Simulation summary

DFT-PBEsol run on rhombohedral ScAlO₃ (#155), pressurized to 2 GPa (remark: doubtful) finished: hole eff. mass (directional harmonic avg.) = 1.742 m_e
DFT-r2SCAN run on hexagonal Hf₃Cu₄Ge₂ (#189), uniaxial strain ε = +3.6% along [11-20] finished: unit cell dimension a = 6.371 angstrom, length of lattice vector c = 3.908 angstrom, density = 11.09 g/cc, average distance from each atom to its closest neighbor = 2.520 angstrom, smallest first-neighbour distance of hafnium = 2.614 angstrom, distance from hafnium to the furthest atom in its first coordination sphere = 3.434 angstrom
PBE+D3(BJ) run on monoclinic Cd₅Pb₃Te₈ (#8) finished: electron effective mass = 0.23 m_e
WC run on orthorhombic LaAu (#63), pressurized to 2 GPa finished: N(E) within ~0.2 eV of E_F = 0.703 states/eV per atom, mean Fermi velocity ⟨v_F⟩ = 4.501 10⁵ m/s